First-principles data

FeCoSi [P-3m1, no. 164], (0001)-plane biaxial strain: +2.4%, cell clamped out of plane by PBE -> magnetization M 0.99 μ_B/atom
SiVN<sub>2</sub>F<sub>2</sub> [Pm, no. 6] by r2SCAN -> magnetization M 0.17 μ_B/atom
CoAl [R-3m], spins alternating (0001) planes by PBE -> magnetization M 0.00 μ_B/atom
Ta<sub>2</sub>CrN<sub>3</sub> [Immm, no. 71] by PBE -> magnetization M 0.45 μ_B/atom